Calculated properties

HSEsol predicts that Sb_Si in Y2Cr2CSi2 (No. 12) (sublattice concentration 1/8) has a DOS within ~0.4 eV of EF of 0.326 states/eV per atom.